Calculated properties

Formula & Symmetry & Functional & Remark & Result \\
\hline
Co$_{2}$O$_{5}$P & C2/c & r2SCAN+U & - & largest atomic moment 2.93 μB; magnetisation 0.00 T; lead of parallel spins over the best other order -112 meV per magnetic atom \\
RbAgBrCl2 & I4/m & HSEsol & - & largest atomic moment 0.19 μB; magnetisation 0.03 T \\
Ga$_{6}$Fe$_{6}$Sc & P6/mmm & r2SCAN meta-GGA & the magnetic order is undecided & largest atomic moment 2.44 μB; magnetisation 0.00 T; size of the spin polarisation at Fermi level 0.0 %; lead of parallel spins over the best other order -1.1 meV per magnetic atom \\
K2MnO3 & Imma & r2SCAN+U & - & largest atomic moment 2.59 μB; magnetisation 0.00 T; lead of parallel spins over the best other order -82 meV per magnetic atom \\